Calculated properties

Ir2 Nb3 V3 (Pmm2); r2SCAN meta-GGA; avg. Bader vol. (Nb): 14.1 Å^3; avg. Bader vol. (V): 11.2 Å^3; avg. Bader vol. (Ir): 23.4 Å^3